cubic Rh₂NiTe₄ (Fd-3m, cubic); r2SCAN; R(450 nm) 52 %; R(550 nm) 50 %; R(633 nm) 54 %; R(650 nm) 53 %
Nb4W4Mo3 (C2/m); r2SCAN; average volume per atom 16.5 Å^3/atom
cubic Mn₄ZrMg (F-43m, cubic); r2SCAN; ⟨V_Bader⟩(Mg) 6.2 Å³; ⟨V_Bader⟩(Zr) 17.8 Å³; ⟨V_Bader⟩(Mn) 18.8 Å³
Fr2InGaCl6 (Fm-3m); r²SCAN+rVV10; conduction-band effective mass 0.36 m_e
tetragonal GaLaO₃ (I4/mcm, tetragonal); r²SCAN + SOC; SOC-corrected r2SCAN band gap 3.98 eV; vs experiment: GaLaO3 (orthorhombic perovskite, Pnma): band gap 4.4 eV
orthorhombic PtCoHf₂ (Cmcm, orthorhombic); r2SCAN; total DOS at the Fermi energy calculated with SOC 0.44 per eV per atom; cohesive energy with SOC 6.23 eV per atom
orthorhombic RbVO₆HP (Pbca, orthorhombic); HSE06; theoretical band gap Eg 3.85 eV
hexagonal In₃RhSc₃Si₂ (P-62m, hexagonal); r2SCAN; ε1 at 633 nm 11; imaginary relative permittivity (2nk) at 633 nm 19